Simulation summary

## gas-phase dissociative electron attachment e⁻ + SbCl3(OMe2) → SbCl2(OMe2)⁻ (as loosely held pieces) + Cl
B2GP-PLYP-D3(BJ)//ωB97X-D3(BJ) results
remark: not checked against measurements; a ground state's spin is unsure
thermodynamic threshold energy at 0 K: 1.62 eV

## Si₂Cl₆ adsorbed at 3.2 PF₃ nm⁻² precoverage on the Si-terminated tetragonal MoSi₂(112) surface, 1.24 nm² cell
rev-vdW-DF2 results
remark: this method missed its lab check on clean surfaces; an adsorbed state may be short-lived
adsorption energy ΔE_ads (exothermic negative): -0.59 eV
adsorption energy difference from the bare surface (positive if weaker): -0.01 eV

## rutile TiO2 (space group P42/mnm), Ga on Ti's site next to a vacancy of O, charge 0, spin 1/2, about C1 symmetry, nucleus: Ti with 6 O at 1.86 to 2.03 Å, 2.83 Å from the atom with the most spin
DD-PBE0 on HSE06 geometries results
remark: hardly checked against measurements for such a metal; the defect's images may have set the spin's place; the orbital term is left out, and may be large
axial component of the ⁴⁷Ti hyperfine tensor, (A∥ − a_iso)/2: -1.58 MHz

## W substituting for Hf near the a-HfO₂/a-SiO₂ interface, 0.3 Å into the amorphous HfO2 from interface 2, at a site bonded to 7 O
TASK results
remark: one site in one model; includes a wider rearrangement of the stack; not converged with the cell's size; the same calculation in HSE06 missed its lab check
effective Hubbard correlation energy U of the defect at charge -1: -1.04 eV
effective Hubbard correlation energy U of the defect at charge -2: 0.85 eV
effective Hubbard correlation energy U of the defect at charge -3: 1.00 eV

## surface reaction ZnI₂_ads → ZnI_ads + I_ads on single-crystal Mo(110)
rev-vdW-DF2 results
remark: this method missed its lab check; a bond is so stretched that an adsorbate may be little more than its pieces
activation energy (E_a) relative to the adsorbed reactant state: 0.03 eV

## Sn_In-substituted γ-InSe (R3m) at an Sn fraction of 6.25% on the In site, 1.1×10²¹ cm⁻³, bulk layered crystal, periodic array of neutral dopants, site beside 3 Se and 1 In (in its layer's upper half, along z), at the undoped r2SCAN+rVV10 lattice, site symmetry 3m, no spin-orbit coupling
LAK on r2SCAN+rVV10 geometries results
remark: not checked against measurements; another form is close in energy, and other methods may prefer it; its carriers are neither clearly free nor bound
M_tot per dopant: 0.60 μ_B
on-site magnetic moment of tin: 0.08 μ_B
magnetic moment on the atoms neighboring Sn: 0.26 μ_B

## the gas-phase ligand exchange Ru(acac)2(CO)2 + SiH(CH3)3 → RuH(acac)(CO)2 + Si(CH3)3(OC(CH3)(CHC(CH3)(O))), acac: acetylacetonate
PW6B95-D3(BJ)//ωB97X-D3(BJ) results
remark: not checked against measurements; part of the path wasn't followed, so the barrier may be higher
activation enthalpy at 298 K relative to the separated reactants on the singlet surface: 69.2 kJ/mol

## CH₃CH₂CCHCHCHCH/CoSi₂(110) with mixed Co/Si termination
rev-vdW-DF2 results
minimum adsorbate–surface C–Si distance: 1.86 angstrom
minimum adsorbate–surface C–Co distance: 2.07 angstrom
longest C–C bond in the adsorbed species: 1.53 angstrom

## pristine (100) facet of Cu, ordered monolayer of the alcohol C8H18O (R-OH → RO* + ½ H2, R = octyl), 5.26 molecules per nm², 2 per cell
optB88-vdW on rev-vdW-DF2 geometries results
remark: not checked against measurements; noisy by about 0.05 eV
work function of the surface without the monolayer: 4.84 eV

## N dangling bond (backed by two Si) near the interface of Si₃N₄ on Si(001), 3.5 Å into the amorphous Si3N4 from interface 2, total charge 0, reaction: N• + H2 → N-H + H
HISS results
remark: one path at one site in one model; not checked against measurements
reaction energy for infinitely separated reactants and products: -0.42 eV

## B on Si's site near the interface of SiO2 on Si(001) (model 2), 0.6 Å into the amorphous SiO2 from interface 1
TASK results
remark: one site in one model; the same calculation in HSE06 missed its lab check
+1/0 CTL with respect to the VBM of Si: 0.02 eV
0/-1 CTL with respect to the VBM of Si: 0.80 eV

## bare a-Al₂O₃ slab, ligand transfer O* + COCl2 → O-COCl* + Cl*, which hands Cl to a top Al atom (originally bonded to 3 O), 1.11 nm² cell
r2SCAN+rVV10 results
remark: one patch of a glass that a learned potential made; the ligand ends on another atom
ΔZPE of reaction (separated reactants → product): 0.08 eV

## amorphous In-Ga-Zn oxide (In:Ga:Zn = 3:1:2), O atom (bonded to 2 In and 2 Ga; 3.00 Å from the defect) at an O vacancy (charge 0; the missing O was bonded to 3 In and 1 Ga; nearest metals In at 1.5 Å, Ga at 1.8 Å, In at 2.3 Å, In at 2.4 Å and Zn at 3.0 Å)
DFT-r2SCAN results
remark: such values missed their lab check; a learned potential made the glass; it may ionize in a larger cell
¹⁷O C_Q: -2.92 MHz
asymmetry parameter of the nuclear quadrupole interaction: 0.80

## SiO2 on GaN(1-100), O atom (bonded to 1 Si at 1.65 Å and 2 Ga at 1.91 to 2.19 Å; 4.8 Å from the defect's centre; 0.8 Å into the amorphous SiO2 from the interface) at an N vacancy (charge +3; 3.4 Å into the GaN from the interface) in a stack
DFT-HSE06 results
remark: one small model of the interface
ground-state intrinsic atomic orbital (IAO) charge on the oxygen atom: -0.80 e

## trimethylsilylated α-cristobalite SiO₂(101) (2.4 OSiMe3/nm², 2.4 OH/nm²), Zr atom (in a molecule with no bond to the surface; bonded to 4 N) of intact adsorbed Zr(NEtMe)4, coverage 0.61 per nm²
HSE06 ΔSCF on r2SCAN+rVV10 geometries results
remark: its lab check passed, but had no case like this; one of several forms of this termination; its calibration, in a metal, may not carry over; less sure for a transition metal in a compound
Zr 3d5/2 core ionization energy (relative to the vacuum level of the surface with no adsorbate, calibrated using one experimental peak): 184.54 eV

## gaseous InMe(acac), name: (acetylacetonato)(methyl)indium
G0W0@ωB97X-D3(BJ)//ωB97X-D3(BJ) results
remark: not checked against measurements
electron binding energy of occupied level 1, numbered downward from the highest with degenerate levels taken together: 7.1 eV
electron binding energy of occupied level 2, numbered downward from the highest with degenerate levels taken together: 8.8 eV
electron binding energy of occupied level 3, numbered downward from the highest with degenerate levels taken together: 9.8 eV
electron binding energy of occupied level 4, numbered downward from the highest with degenerate levels taken together: 9.9 eV
electron binding energy of occupied level 5, numbered downward from the highest with degenerate levels taken together: 10.4 eV
electron binding energy of occupied level 6, numbered downward from the highest with degenerate levels taken together: 11.5 eV

## amorphous Si₄O₅N₂ network, reaction Si-O + H2 → Si-H + H-O of one molecule with one Si-O bond, at one 1.63 Å bond picked as typical, with the attacked Si bonded to 2 O and 2 N, and the leaving O to 2 Si at an angle of 152° to the bond
r2SCAN+rVV10 results
remark: not checked against measurements; a learned potential made the glass
reactant complex energy with respect to the isolated molecule and the empty glass: -0.14 eV

## Mo₂C (space group Pbcn, No. 60), ζ-Fe2N-type structure, axes a < c < b, in shear on (010) along [001], other stresses relaxed
DFT-r2SCAN results
shear stress (true) at 1.4% applied shear strain: 2.10 GPa
shear stress (true) at 3.5% applied shear strain: 5.20 GPa
shear stress (true) at 7% applied shear strain: 9.98 GPa
shear stress (true) at 10.5% applied shear strain: 13.9 GPa
shear stress (true) at 14% applied shear strain: 16.7 GPa
shear stress (true) at 17.5% applied shear strain: 18.7 GPa

## SiH3CH3 adsorbed on Si-terminated TaSi2(10-12) precovered with 15.7 F per nm², 1.53 nm² cell
optB88-vdW//rev-vdW-DF2 results
remark: the same calculation in rev-vdW-DF2 missed its lab check on clean surfaces; the surface itself rearranges; the layer rearranges into a lower form than its reference; the layer has a lower arrangement that the search missed; the search may have missed a lower arrangement of the layer; may include a further rebuilding of the surface
adsorption energy ΔE_ads (exothermic negative): -0.37 eV

## wet HF + HCl etching of the Si–O bond in Si(OH)₂–O of the cyclic strained-SiO₂ model Si(OH)₂O(SiH₂O)₂, aqueous, 3 further explicit waters, etchant at 1 mol/L, its parts already together, associative path
LC-ωPBE-D3(BJ)/SMD//B3LYP-D4 results
remark: this method missed its lab check; in ωB97M-V/SMD it lies below a neighboring minimum, so is no barrier from that side
ΔG‡ for Si-O cleavage with H transfer via TS3 measured from the separated reactants at 25 °C: 39.8 kJ/mol

## Al₂Sc (space group Fd3̄m, No. 227), freestanding nanowire (growth direction [110], diameter 0.95 nm), 21 atoms per repeat, as Al14Sc7
DFT-r2SCAN results
remark: magnetic here, unlike the bulk, perhaps spuriously; another spin state competes
density of states at the Fermi level: 0.533 states/(eV atom)

## hexagonal GaN, Mn_{Ga}–P_{N} complex, charge +1, spin 3/2, about Cs symmetry, nucleus: P with 1 Mn at 2.21 Å and 3 Ga at 2.25 to 2.26 Å, part of the defect, 2.21 Å from the atom with the most spin
DFT-HSE06 results
remark: the isotropic part lacks core polarization
weakest principal phosphorus-31 hyperfine coupling: -27.4 MHz
³¹P hyperfine parameter A_yy (principal value of intermediate magnitude): -32.5 MHz
³¹P principal hyperfine coupling constant (largest in magnitude): -102 MHz

## amorphous GeSe network, reaction Ge-Ge + HF → Ge-F + H-Ge of one molecule with one Ge-Ge bond, at one 2.62 Å bond picked for a low transition state, with the attacked Ge bonded to 2 Se and 2 Ge, and the leaving Ge to 1 Se and 2 Ge at angles of 81° and 101° to the bond, in the product
r2SCAN+rVV10 results
remark: a learned potential made the glass; other bonds change too
Ge···Ge separation between the attacked centre and the departing atom: 3.42 angstrom
interatomic distance from the attacked Ge center to the F of the reacting molecule: 2.26 angstrom
separation of the migrating hydrogen from the molecule-derived fluorine: 2.13 angstrom
Ge···H distance (leaving atom to transferred atom): 1.53 angstrom

## gaseous Zr(tBu)(OMe)3, name: (tert-butyl)trimethoxozirconium
ωB97X-D3(BJ) results
Zr–C distance (center to ligand): 2.231 angstrom
Zr–O distance (center to ligand): 1.930 angstrom
∠C–Zr–O: 104 °
angle O-Zr-O: 114 °